| Compound | Case | Method | Remark | net GPC (Rh, 100 °C) [atoms/nm²] | net GPC (Rh, 200 °C) [atoms/nm²] |
|---|---|---|---|---|---|
| thermal ALD of Rh on Rh(111) from [RhCl(CO)2]2, then O2 | doses: 10 Pa for 2 s then 100 Pa for 10 s, with 5 s purges | a mean-field microkinetic model on rev-vdW-DF2 (worse than guessing on published processes) | this model missed its lab check; the model has no sink for the precursor's carbon, so any that stays limits growth; no growth of Rh, with solid RhO2 favoured; that may be false, as this functional puts deposition too far uphill | 0.00 | 0.00 |